With HSE06, we obtain for Fe replacing Ga paired with Mg replacing Ga in β-Ga2O3 in C2/m (charge -1, spin 5/2, on the Ga site with 6 O at a mean 2.00 Å and the Ga site with 6 O at a mean 2.00 Å, about C1 symmetry, nucleus: Fe with 6 O at 1.89 to 2.17 Å, part of the defect and with the most spin) (remark: transition-metal guests' couplings missed their lab check; the orbital term is left out, and may be large) an isotropic component of the ⁵⁷Fe A tensor of -20.9 MHz and an axial component T of the ⁵⁷Fe hyperfine tensor (A∥ = a_iso + 2T) of 0.09 MHz.

With DD-PBE0 on HSE06 geometries, we obtain for F replacing N paired with Fe replacing Ga in wurtzite GaN in P6_3mc (charge +1, spin 2, about Cs symmetry, nucleus: Fe with 3 N at 1.94 to 1.95 Å, part of the defect and with the most spin) (remark: transition-metal guests' couplings missed their lab check; the orbital term is left out, and may be large) an isotropic component of the ⁵⁷Fe A tensor of -16.1 MHz and an axial component T of the ⁵⁷Fe hyperfine tensor (A∥ = a_iso + 2T) of -4.92 MHz.